DFT results

## F on O's site in a stack of monoclinic HfO2(010) between TiN(001) electrodes with 7.5 more O per nm², 10.0 Å from the electrode's outer plane at interface 1, in the monoclinic HfO2, at a site bonded to 3 Hf, 9.4×10¹³ per cm²
LAK results
remark: one site in one model; not checked against measurements
formation energy at the electrode's Fermi level (against F2 molecules and O2 molecules): -0.21 eV

## interstitial N in a TaC(001)/m-HfO2(001)/TaC(001) stack, N = 7.5×10¹³ cm⁻², 2.0 Å from the electrode's outermost plane at interface 1
r2SCAN results
remark: one site in one model; the defect moves or rebonds away from this site; not checked against measurements
formation energy at the electrode's Fermi level (against N2 molecules): -2.17 eV

## Mo on Al's site in a stack of amorphous Al2O3 between Mo(110) electrodes with 6.2 more O per nm², 1.9 Å from the electrode's outermost atomic layer at interface 1, bonded to 5 O, 8.9×10¹³ cm⁻²
LAK results
remark: one site in one model; includes another atom's leaving its site; includes a wider rearrangement of the stack; not checked against measurements
formation energy at the electrode's Fermi level (against bcc Mo and fcc Al): 2.27 eV

## interstitial O in a stack of amorphous Al2O3 between TiN(001) electrodes with 5.2 more O per nm², 9.0 Å from the electrode's outer plane at interface 2, in the amorphous Al2O3, 8.6×10¹³ per cm²
r2SCAN results
remark: one site in one model; includes a wider rearrangement of the stack; a lone defect's would differ; only one void was searched; not checked against measurements
formation energy at the electrode's Fermi level (against O2 molecules): -0.11 eV

## oxygen vacancy in an O-rich Mo(110)/m-HfO2(010)/Mo(110) stack (5.6 additional O per nm²), interface 1, m-HfO2 side, 7.3 Å from the electrode's surface plane, site bonded to 3 Hf, 9.4×10¹³ /cm²
HSE06 results
remark: one site in one model; not checked against measurements
formation energy at the electrode's Fermi level (against O2 molecules): 6.52 eV
scavenging energy to move this site's O into the electrode (negative if favourable) (between the electrode's inner atoms): 6.01 eV
energy to move this site's O to the nearer interface (negative if favourable): 2.83 eV

## oxygen vacancy in an orthorhombic Hf0.5Zr0.5O2 capacitor with TiN(111) electrodes and 5.6 additional oxygen atoms per nm², (2 Hf, 2 Zr)-coordinated site in the orthorhombic Hf0.5Zr0.5O2 film, 6.7 Å off the outer plane of electrode atoms at interface no. 2, 6.3×10¹³ defects per cm²
r2SCAN results
remark: one site in one model; not checked against measurements
formation energy at the electrode's Fermi level (against O2 molecules): 6.51 eV
scavenging energy to move this site's O into the electrode (negative if favourable) (between the electrode's inner atoms): 7.64 eV
scavenging energy to move this site's O into the electrode (negative if favourable) (in a vacancy of N that the electrode already has): 1.57 eV
energy to move this site's O to the nearer interface (negative if favourable): 2.68 eV

## C on O's site in a stack of monoclinic HfO2(010) between W(110) electrodes with 5.6 more O per nm², 1.5 Å from the electrode's outer plane at interface 1, at a site bonded to 2 Hf + 2 W, 9.4×10¹³ per cm²
LAK results
remark: one site in one model; not checked against measurements
formation energy at the electrode's Fermi level (against graphite and O2 molecules): 4.59 eV

## interstitial F in a stack of amorphous SiO2 between Mo(110) electrodes with 1.8 more O per nm², 2.8 Å deep in the electrode from interface 1, areal density 8.9×10¹³ cm⁻²
r2SCAN results
remark: one site in one model; includes a wider rearrangement of the stack; not checked against measurements
formation energy at the electrode's Fermi level (against F2 molecules): 0.91 eV